Within DFT (PBEsol), a substitutional Li impurity at the Cu site (site 1 of 2) in orthorhombic Cu3Sr2O5 (Cmmm) (1/12 substitution) is found to have a density of states within about 0.4 eV of the Fermi level of 0.245 states/eV per atom.
monoclinic Zn6HgCdTeSe7 (Cm) was studied in hybrid DFT (HSE06) (remark: doubtful: it includes the strain energy of another functional's geometry), where its energy of mixing from CdHgZn6Te8 and CdHgZn6Se8 in the Cm structure equals 10.28 meV/atom.
Within rMS-RPBEl, orthorhombic In2ScS4 (Imma) is found to have a density of states within about 0.4 eV of the Fermi level of 0.393 states/eV per atom.
Within DFT (r2SCAN), rhombohedral Cd4MgS3Se2 (11-20) (R3m) (film thickness 6.3 Å) is found to have an ionization energy of 6.03 eV.
cubic SnPdAuAg (110) (F-43m) (film thickness 18.4 Å) was studied in BEEF-vdW, where its work function equals 4.69 eV.
monoclinic Mo2TiZrC4 (010) (C2/m) (film thickness 6.2 Å) was studied in DFT (LDA) (remark: doubtful: it includes the strain energy of another functional's geometry), where its surface energy equals 3.35 J/m².
A substitutional Mg impurity at the Ca site in rhombohedral Al3PtCa2 (R-3m) (25% Mg-doped) was studied in HSE12s, where its density of states within about 0.4 eV of the Fermi level equals 0.348 states/eV per atom.
A neutral O vacancy (next to 2 Sb) in trigonal YBa3Sb2O9 (P-3m1) (supercell size: 30 atoms) was studied in DFT (PBEsol), where its density of states within about 0.4 eV of the Fermi level equals 0.079 states/eV per atom.